Simulation summary

Formula & Symmetry & Functional & Lowest optical phonon at the zone centre (negative if imaginary) [cm⁻¹] \\
\hline
Sn$_6$PdSe$_2$ & P$\bar{6}$2m & PET-OMat-S (machine-learned potential) & -70.45 \\
Sr3Ag2Zn2Sb4 & P-3m1 & PBEsol & 25.62 \\
GdCu$_2$Al$_3$ & P6/mmm & PBEsol & 121.0 \\
Sr$_4$Cu$_4$AsPBi$_2$ & P$\bar{6}$m2 & PET-MAD-S 1.6 (machine-learned potential) & 37.23 \\